DFT results

With r²SCAN, we obtain for monoclinic Hf2Cr2C3 (No. 12) a density of 10.00 g/cm³, an energy above competing phases of 55 meV/atom, a cohesive energy of 6.67 eV/atom and a states at Fermi level of 0.35 per eV per atom.